1. a-C:H network whose H atomic fraction is 36% (represented by C96H54), reaction C=C + HF → C(F)-CH of one molecule with one C=C bond, at the bond with the lowest transition state found: r²SCAN on r²SCAN+rVV10 geometries (remark: barely checked against measurements; the glass is a bond-switching model; probably about 0.2 eV too low, to judge by coupled cluster on molecules) activation barrier (from the molecule's lowest state beside the bond) 0.94 eV
2. polar orthorhombic (Pca21) HfO2 with Al on 6.25% of the cation sites and compensating vacancies on 1.56% of the O sites, (111) film at -1% biaxial strain, one quasi-random Hf30Al2O63 cell, uniform polarization reversal with the polar and spacer layers swapping roles: r²SCAN+rVV10 (remark: another path to the same state is lower) volume per cation site (at the transition state) 33.82 Å³, theoretical band gap (at the transition state) 4.35 eV
3. a shorted capacitor of tetragonal (P4mm) BaTiO3 (001) between Ir-ended IrAl(001) electrodes, 16 cation planes thick, ending in TiO2 below and BaO above, CsCl-type IrAl strained to fit the film, abrupt single-domain model, polarized away from the top interface: RPBE on r²SCAN+rVV10 geometries (remark: the same calculation in HSE06 missed its lab check; the electrode is strained by up to 6.2%; carriers spilled into the film in r2SCAN+rVV10, so barriers and fields reflect a pinned band edge, not the interface) electron barrier (interface that the polarization points away from) -0.22 eV, electron barrier (interface that the polarization points toward) -0.12 eV, hole barrier (interface that the polarization points away from) 2.13 eV, hole barrier (interface that the polarization points toward) 2.03 eV
4. Si–O bond cleavage in Si(OH)3-OHf(OH)3 (hafnium silicate cluster model) by HF in aqueous solution, 3 further explicit waters, etchant at 1 mol/L, an alternative to the lowest path found, associative path: ωB97M-V/C-PCM//B3LYP-D4 (remark: this method missed its lab check; the metal has fewer neighbors than in many solids, so may react far more easily than its film; the metal may hold too few waters; forms with a further bridge, which can be much lower, were left out) Gibbs energy barrier at 25 °C (largest rise from the reactants or any minimum reached first) 68.0 kJ/mol